1. ordered Zr0.5Ti0.5PtSi2 (space group #12), 2/2 superlattice: DFT-PBEsol volume 16 Å³/atom
2. AuCsCl4 (space group #15): DFT-PBEsol (remark: doubtful) electron effective mass 7.21 m_e
3. In2PdNiPt2Y2 (space group #156), 1/1 superlattice: DFT-PBEsol density of states within about 0.4 eV of the Fermi level 0.569 states/eV per atom
4. Li2RbTlTe2 (space group #99): DFT-r2SCAN calculated band gap 1.8 eV
5. SrSe2Te (space group P-421m): DFT-HSE06 calculated band gap 1.8 eV
6. ordered Ba0.5Sr0.5NiSn (space group #8), 1/1 superlattice: DFT-r2SCAN density 6.049 g/cm³, mean distance to the nearest neighbour 2.666 Å, lattice constant b 4.418 Å, lattice constant c 5.867 Å, β of the conventional cell 100.2 °, mean distance from Sr to its nearest neighbour 2.917 Å
7. ZnSnS2, nanosheet, bilayer, 180° twist, S on top of S: DFT-HSE06 calculated band gap 0.0 eV
8. Co2AsTe2, nanosheet, 180°-twisted bilayer, Te-on-Co stacking: HSE06+D3(BJ) calculated band gap 0.0 eV
9. ordered Ba0.5Ca0.5Ag2 (space group #51), 2/2 superlattice: DFT-PBEsol formation energy -0.2 eV/atom
10. GaAlSeS, sheet: DFT (LDA) (remark: doubtful) ionization potential 5.5 eV
11. ordered HfTa0.5Nb0.5Si (space group #28), 1/1 superlattice: DFT-r2SCAN mean distance from Nb to its 15 nearest neighbours 3.089 Å
12. Fe2Sr2As2N (space group #12): MGGAC (remark: doubtful: the cells may be in different spin or electronic states, so their differences needn't come from the stated change) density of states within about 0.4 eV of the Fermi level 0.602 states/eV per atom